Simulation summary

Al2Ga4AsSb5 (C2) by HSE06 → computed band gap 1.13 eV
AgVZr(1 0 0) slab (P4/nmm), slab thickness = 10.7 Å by HSE06 → work function 3.51 eV